DFT results

DFT-HSE06 run on Hf2Pd2GaBi (space group P-4m2) finished: computed band gap = 0.43 eV
rev-vdW-DF2 run on NbSn2S5Se (space group P3m1), -2.25% uniaxial strain along [11-20] finished: computed band gap = 0.00 eV